| compound | space group | case | functional | remark | result |
|---|---|---|---|---|---|
| Al2CO | R-3m, no. 166 | - | r2SCAN + spin-orbit coupling | The undoped crystal's own electrons and holes change the coefficient by 10 μV/K or more up to 10¹⁸ per cm³ at 900 K, and the second set's often at heavier doping and lower temperature too. Those values hang on the gap, and on giving electrons and holes the same relaxation time. r2SCAN usually makes a gap too narrow. HSE06 gives these bands a gap of 1.76 eV | thermopower S (undoped, T = 900 K) -334 uV/K |
| Ca2In2S5 | P-3m1, no. 164 | electrons | r2SCAN + spin-orbit coupling | - | (PF/τ)_max (300 K) 2.1 ×10¹⁰ W/(m K² s); (PF/τ)_max (600 K) 5.5 ×10¹⁰ W/(m K² s); (PF/τ)_max (900 K) 8.7 ×10¹⁰ W/(m K² s) |
| double perovskite Ca2InO6Sb | - | for T = 300 K | r2SCAN | - | median mean free path of heat-carrying phonons 36 nm; median group speed of heat-conducting phonon modes 3.5 km s⁻¹; median τ_ph (heat carriers) 8.8 ps |
| Tm2NiAs2 | P63/mmc | electrons | HSE06 | - | (PF/τ)_max (300 K) 4.1 ×10¹⁰ W/(m K² s); (PF/τ)_max (600 K) 11 ×10¹⁰ W/(m K² s); (PF/τ)_max (900 K) 18 ×10¹⁰ W/(m K² s) |
| F3NbO | Cmcm, no. 63 | - | r2SCAN+rVV10 and r2SCAN | - | strongest IR peak position 553 cm⁻¹; maximum IR mode intensity 1832 km/mol; sum of IR intensities 5956 km/mol; maximum polar-mode LO frequency ω_LO 1031 cm⁻¹ |
| A-type Y2O3 | P-3m1 | holes | PBEsol on HSE06 bands | - | phonon cutoff energy 81 meV |
| Al2As2CaO7 | R32, no. 155 | - | r2SCAN | - | maximum phonon frequency 1081 cm⁻¹; highest LO phonon frequency at Γ 1081 cm⁻¹; average phonon frequency 406 cm⁻¹; Θ_D from the first moment of the phonon DOS 778 K; largest phonon DOS gap 211 cm⁻¹; ZPE 75.5 meV per atom |
| Ba2HoInSe5 | Cmc21, no. 36 | - | r2SCAN+rVV10 | - | In–Se nearest-neighbor distance 2.52 Å; Ho–Se nearest-neighbor distance 2.73 Å; Ba–Se nearest-neighbor distance 3.26 Å |